DFT results

| Crystal | Space group | Theory | Remark | Magnetization M [μ_B/atom] |
|---|---|---|---|---|
| tetragonal Ba₂IrO₄ | I4/mmm | r2SCAN | the magnetic order is undecided | 0.12 |